Compound & Symmetry & Method & Result & expt. \\
\hline
orthorhombic cesium copper magnesium sulfide (CsCuMgS₂) & Cmme & r²SCAN+rVV10 & V/N 25.3 Å^3/atom & - \\
cubic Gd-Pt-In compound GdPt₄In & F4̄3m & r²SCAN & average Bader charge of Gd 1.72 e; average Bader charge of Pt -0.60 e; average Bader charge of In 0.69 e & - \\
monoclinic ordered Sr₀.₅Ca₀.₅TiGeO₅ & P2₁ & r²SCAN & effective mass of holes in a direction inclined at 10° to [101] 1.5 m_e; effective mass of holes in a direction inclined at 6° to [101̄] 4.4 m_e; b-axis hole mass mh,b 16 m_e & - \\
hexagonal BaLa₄Si₃O₁₃ & P6₃ & r²SCAN & ab-plane hole mass 22 m_e; hole effective mass along [001] 1.1 m_e & - \\
hexagonal Zr₅SiSb₃ & P6₃/mcm & r²SCAN & hyperbolic spectral bandwidth Δ(ħω) 0.00 eV; average interband ε₂ between 800 and 2500 nm 43 & - \\
orthorhombic silver chromium oxide (AgCr₃O₉) & C222₁ & r²SCAN+U & Drude plasma frequency 0.57 eV; vF,rms 0.96 ×10⁵ m/s; ρ0 × λ 165 ×10⁻¹⁶ Ω m²; ħω_p,min 0.52 eV; maximum plasma energy ħω_p 0.62 eV; product of resistivity and electron mean free path along the most favourable axis 136 ×10⁻¹⁶ Ω m² & - \\
CdAsSe2Cl & C2/m & r²SCAN+rVV10 & average Bader charge of Cd 1.01 e; average Bader charge of As 0.67 e; average Bader charge of Se -0.51 e; average Bader charge of Cl -0.64 e & - \\
Ba11Os4O24 & I41/a & r²SCAN & electron effective mass 14.00 m_e & - \\
tetragonal thallium telluride (Tl₅Te₃) & I4/mcm & r²SCAN+rVV10 & first-neighbor distance r(Tl–Te) 3.16 Å & - \\
low-temperature germanium disulfide & Fdd2 & r²SCAN+rVV10 & bulk elastic modulus 23 GPa & GeS2 (amorphous): bulk modulus = 13.5 GPa \\
monoclinic Pt-Zn compound PtZn₅ & C2/m & r²SCAN & C_abs/V of a small sphere in water (400–700 nm) 15 μm²/μm³; C_abs/V of a small sphere in water (700–1350 nm) 3.3 μm²/μm³ & - \\
Ac2ONBr & I-4m2 & r²SCAN+rVV10 & calculated E_gap 1.30 eV & - \\
tetragonal ordered Hf₀.₅Zr₁.₅Sb & P4̄m2 & r²SCAN & formation enthalpy -0.68 eV atom⁻¹ & - \\
Hf4CuSi3 & Pmm2 & r²SCAN & real part ε1 of the complex permittivity for 633 nm light 5.0; imaginary part of the dielectric constant at a wavelength of 633 nm 20 & - \\
rhombohedral Hg₃CrO₂F₆ & R3̄m & r²SCAN+U+rVV10 & formation enthalpy -1.75 eV atom⁻¹ & - \\
monoclinic Ba-Ag-Sn compound Ba₃AgSn & P2₁/m & r²SCAN & net magnetization 0.00 μ_B/atom & - \\
tetragonal Ti-Mo-Ir compound TiMoIr₆ & P4/mmm & r²SCAN & modulus of elasticity in shear 229 GPa; Young's modulus of elasticity 562 GPa; Poisson's ratio ν 0.23; ρ_calc 18.8 g cm⁻³; incompressibility K 342 GPa; universal anisotropy 0.28 & - \\
cubic ordered Hf₀.₂₅Zr₀.₇₅C & Pm3̄m & r²SCAN & C_abs/V of a small sphere in water (400–700 nm) 16 μm²/μm³; C_abs/V of a small sphere in water (700–1350 nm) 6.5 μm²/μm³ & - \\
tetragonal Y-Mg-Sn compound YMg₂Sn & P4/mmm & r²SCAN & modulus of elasticity in shear 44.0 GPa; Young's modulus of elasticity 105 GPa; Poisson's ratio ν 0.19; ρ_calc 4.45 g cm⁻³; incompressibility K 55.4 GPa; universal anisotropy 0.30 & - \\
monoclinic yttrium molybdenum oxide (Y₂Mo₄O₁₅) & P2₁/c & r²SCAN & elastic modulus c11 75.6 GPa; elastic modulus c12 30.1 GPa; elastic modulus c13 21.0 GPa; elastic modulus c22 109 GPa; elastic modulus c23 47.2 GPa; elastic modulus c33 68.6 GPa & - \\
monoclinic molybdenum antimonide (Mo₂Sb₃) & C2/m & r²SCAN & calculated band gap in the presence of spin-orbit coupling 0.00 eV & - \\
triclinic C₂₈H₃₆N₂ & P1̄ & r²SCAN+rVV10 & energy separation between the two highest valence bands 0.28 eV & - \\
triclinic cadmium chloride (CdCl₆) & P1̄ & HSE & calculated E_gap 3.78 eV & - \\
tetragonal spinel cobalt manganite & - & r²SCAN+U & Co 3d orbital occupancy per atom 7.2; occupied Co 3d band centre relative to the VBM -3.14 eV; Mn 3d orbital occupancy per atom 4.9; occupied Mn 3d band centre relative to the VBM -3.79 eV; O 2p orbital occupancy per atom 5.1; occupied O 2p band centre relative to the VBM -3.91 eV & - \\